First-principles data

With DFT-HSE06, we obtain for defect complex V_O + 2 F near the heterointerface of an amorphous HfO2 film on amorphous InGaZnO4 (depth in a-HfO2 = 5.7 Å, relative to interface 1) (remark: one site in one model) a net spin magnetic moment in charge state +2 of 0.00 Bohr magnetons.
With DFT-HSE06, we obtain for the oxygen vacancy with an added hydrogen atom near the interface of orthorhombic Hf0.5Zr0.5O2(100) deposited on amorphous SiO2 (3.0 Å deep in the o-phase Hf0.5Zr0.5O2, relative to interface 1) (remark: one site in one model) a net spin magnetic moment in charge state +1 of 0.00 Bohr magnetons, a shortest bond distance from the H atom, to a neighbouring Hf, charge state +1 of 2.086 Å and an IAO partial charge on H (charge state +1) of -0.35 e.
Calculations on an S vacancy decorated with 2 H atoms in the interfacial region of amorphous Al2O3 on monolayer MoS2 (distance to interface 1 = 1.5 Å, in 1L-MoS2) with HSE06+D3(BJ) (remark: one site in one model) yield a net spin magnetic moment in charge state +2 of 0.00 Bohr magnetons.
Calculations on N replacing O near the interface of an amorphous Al2O3 layer on amorphous InGa3Zn2O8 (layer: amorphous Al2O3, distance from interface 1: 0.7 Å, bonded atoms: 3 Al) with DFT-HSE06 (remark: one site in one model; its depth differs with its charge) yield a net spin magnetic moment in charge state +3 of 0.00 Bohr magnetons, a shortest bond distance from the N atom, to a neighbouring O, charge state +3 of 1.219 Å and an IAO partial charge on N (charge state +3) of -0.10 e.
Calculations on interstitial-type O defect near the boundary of non-crystalline HfO2 on non-crystalline SiO2 (4.0 Å inside a-SiO2 from interface 1, coordinated by 2 O (q = +2) or 3 Hf (q = -2)) with DFT-HSE06 (remark: one site in one model; its depth differs with its charge) yield a net spin magnetic moment in charge state +2 of 0.00 Bohr magnetons, a closest-neighbor bond length of the O atom, to another O, charge state +2 of 1.417 Å and an IAO partial charge on O (charge state +2) of 0.03 e.
Calculations on an O vacancy near the interface of amorphous HfO2 on single-layer MoS2 (layer: amorphous HfO2, distance from interface 2: 1.6 Å, bonded atoms: 3 Hf) with HSE06+D3(BJ) (remark: one site in one model; the defect moves or rebonds away from this site) yield a net spin magnetic moment in charge state +2 of 0.00 Bohr magnetons and a shortest Hf-Hf distance across the vacancy in charge state +2 of 3.11 Å.
With DFT-HSE06, we obtain for a Ga dangling bond (backed by three N) with Si in place of the Ga near the interface of HfO2 on GaN(0001) (distance from interface 1 0.7 Å, within GaN, (0001) Ga-face in contact with HfO2) (remark: one site in one model) a net spin magnetic moment in charge state +2 of 0.00 Bohr magnetons, a shortest bond distance from the Si atom, to a neighbouring N, charge state +2 of 1.700 Å and an IAO partial charge on Si (charge state +2) of 1.49 e.
With DFT-HSE06, we obtain for V_Al near the Si3N4/Al0.25Ga0.75N interface on the polar faces of Al0.25Ga0.75N (5.8 Å into the Al0.25Ga0.75N from interface 1, the metal face, (0001), of Al0.25Ga0.75N against Si3N4, site bonded to 4 N) (remark: one site in one model) a net spin magnetic moment in charge state -3 of 0.00 Bohr magnetons and a shortest N-N distance across the vacancy in charge state -3 of 3.53 Å.
With DFT-HSE06, we obtain for O interstitial near the HfSiO4–Si(001) interface (0.8 Å into the amorphous HfSiO4 from interface 2, the lower (001) face of Si against HfSiO4, bonded to 2 Hf at charge 0, bonded to 1 Hf + 1 Si at charge -2) (remark: one site in one model; the defect moves or rebonds away from this site; its depth differs with its charge) a net spin magnetic moment in charge state -2 of 0.00 Bohr magnetons, a shortest bond distance from the O atom, to a neighbouring Si, charge state -2 of 1.592 Å and an IAO partial charge on O (charge state -2) of -0.86 e.
Calculations on a near-interface V_Si at the polar faces of 4H-SiC under nitrided SiO2 (5.8 Å into the 4H-SiC from interface 1, the Si face, (0001), of 4H-SiC against nitrided SiO2, at a site bonded to 4 C) with DFT-HSE06 (remark: one site in one model; the defect moves or rebonds away from this site) yield a net spin magnetic moment in charge state +1 of 1 Bohr magnetons, a shortest C-C distance across the vacancy in charge state +1 of 1.53 Å and a largest Hirshfeld atomic magnetic moment, on C, in charge state +1 of 0.46 Bohr magnetons.
Calculations on one Cl atom on suspended 1H-MoS2 monolayer with a closest-spaced top–bottom pair of S vacancies (at its landing site) with HSE06-D3(BJ) on r2SCAN+rVV10 geometries yield a total magnetization of 1 Bohr magnetons, a magnitude of the largest atomic moment opposing the main one, in its PAW sphere of 0.28 Bohr magnetons, a max. local moment magnitude (PAW sphere) of 0.62 Bohr magnetons and a calculated HOMO–LUMO gap at the Γ point in a periodic sheet of 79 atoms of 1.26 eV.
Calculations on a V_O–N complex (2 N in place of 2 O next to the vacancy) near the a-SiO2/a-InGaZnO4 interface in model 2 (depth in a-InGaZnO4 = 3.2 Å, relative to interface 1) with DFT-HSE06 (remark: one site in one model; involves a charge at which two N have bonded as N2 or its anion; the defect moves or rebonds away from this site) yield a net spin magnetic moment in charge state +5 of 1 Bohr magnetons and a largest Hirshfeld atomic magnetic moment, on N, in charge state +5 of 0.42 Bohr magnetons.
Calculations on O-deficient site (V_O) with added N close to the a-La2O3/a-SiO2 interface (depth in a-La2O3 = 1.8 Å, relative to interface 1) with DFT-HSE06 (remark: one site in one model) yield a net spin magnetic moment in charge state +1 of 0.00 Bohr magnetons, a shortest bond distance from the N atom, to a neighbouring O, charge state +1 of 1.465 Å and an IAO partial charge on N (charge state +1) of -0.49 e.
With DFT-HSE06, we obtain for an In vacancy near the pseudomorphic In0.5Ga0.5As/InP(001) interface (in InP, 6.7 Å from interface 1, bonded to 4 P atoms) (remark: one site in one model; the defect moves or rebonds away from this site) a net spin magnetic moment in charge state +1 of 0.00 Bohr magnetons and a shortest P-P distance across the vacancy in charge state +1 of 2.25 Å.
With rev-vdW-DF2 on r2SCAN+rVV10 geometries, we obtain for one carbon atom on free-standing monolayer hexagonal BN with a four-atom pore made by removing one B and its three neighbours (at its landing site) (remark: bonds of the sheet break open) a total magnetization of 2 Bohr magnetons.
Calculations on F on N's site with added H near the interface of Si3N4 on the polar faces of GaN (distance from interface 1 6.1 Å, within GaN, (0001) Ga-face in contact with Si3N4) with DFT-HSE06 (remark: one site in one model) yield a net spin magnetic moment in charge state +3 of 0.00 Bohr magnetons.
With DFT-HSE06, we obtain for Fe replacing In near the interface of an amorphous HfO2 layer on amorphous In3GaZn2O8 (layer: amorphous In3GaZn2O8, distance from interface 2: 0.7 Å, bonded atoms: 6 O) (remark: one site in one model) a net spin magnetic moment in charge state +1 of 4 Bohr magnetons, a shortest bond distance from the Fe atom, to a neighbouring O, charge state +1 of 1.753 Å, an IAO partial charge on Fe (charge state +1) of 1.77 e and a largest Hirshfeld atomic magnetic moment, on Fe, in charge state +1 of 3.42 Bohr magnetons.
With DFT-HSE06, we obtain for interstitial O near the Al2O3/Al0.25Ga0.75N(0001) interface (d = 3.8 Å into a-Al2O3 from interface 1 (Al0.25Ga0.75N Ga face (0001) / Al2O3), 2×Al + 1×O in the 0 state, 3×Al in the -2 state) (remark: one site in one model) a net spin magnetic moment in charge state -2 of 0.00 Bohr magnetons, a shortest bond distance from the O atom, to a neighbouring Al, charge state -2 of 1.700 Å and an IAO partial charge on O (charge state -2) of -0.95 e.
Calculations on one O2 molecule on free-standing graphene with a divacancy (in its physisorption well) with HSE06-D3(BJ) on r2SCAN+rVV10 geometries (remark: the molecule can also react with the sheet) yield a total magnetization of 2 Bohr magnetons.
With DFT-HSE06, we obtain for an O vacancy with added F near the interface of amorphous HfO2 on amorphous Al2O3 (1.9 Å into the amorphous HfO2 from interface 1) (remark: one site in one model) a net spin magnetic moment in charge state -1 of 0.00 Bohr magnetons, a shortest bond distance from the F atom, to a neighbouring Hf, charge state -1 of 2.041 Å and an IAO partial charge on F (charge state -1) of -0.48 e.
With DFT-HSE06, we obtain for interstitial-type O defect near the boundary of non-crystalline Al2O3 on non-crystalline InGaZn4O7 (distance to interface 1 = 5.1 Å, in a-Al2O3, CN(Al) = 3 at q = 0, CN(Al) = 3 at q = -2) (remark: one site in one model; the defect moves or rebonds away from this site) a net spin magnetic moment in charge state -1 of 1 Bohr magnetons, a shortest bond distance from the O atom, to a neighbouring Al, charge state -1 of 1.789 Å, an IAO partial charge on O (charge state -1) of -0.88 e and a largest Hirshfeld atomic magnetic moment, on O, in charge state -1 of 0.55 Bohr magnetons.
Calculations on interstitial N near the interface of amorphous Al2O3 on amorphous InGaZnO4 (1.1 Å into the amorphous InGaZnO4 from interface 1, bonded to 1 Ga + 2 O at charge +3, bonded to 1 Al + 1 Ga + 1 O + 1 Zn at charge -1) with DFT-HSE06 (remark: one site in one model) yield a net spin magnetic moment in charge state +2 of 1 Bohr magnetons, a shortest bond distance from the N atom, to a neighbouring O, charge state +2 of 1.132 Å, an IAO partial charge on N (charge state +2) of 0.14 e and a largest Hirshfeld atomic magnetic moment, on N, in charge state +2 of 0.46 Bohr magnetons.
With DFT-HSE06, we obtain for Al replacing In near the interface of an amorphous Al2O3 layer on amorphous In3GaZn2O8 (layer: amorphous Al2O3, distance from interface 1: 0.1 Å, bonded atoms: 5 O) (remark: one site in one model) a net spin magnetic moment in charge state 0 of 0.00 Bohr magnetons, a shortest bond distance from the Al atom, to a neighbouring O, charge state 0 of 1.815 Å and an IAO partial charge on Al (charge state 0) of 1.24 e.
With DFT-HSE06, we obtain for As-vacancy defect near the interface between Al2O3 and In0.5Ga0.5As(110) (3.1 Å into the In0.5Ga0.5As from interface 1, the upper (110) face of In0.5Ga0.5As against Al2O3, site bonded to 2 Ga + 2 In) (remark: one site in one model) a net spin magnetic moment in charge state -1 of 0.00 Bohr magnetons and a minimum cross-vacancy Ga-In distance, q = -1 of 2.80 Å.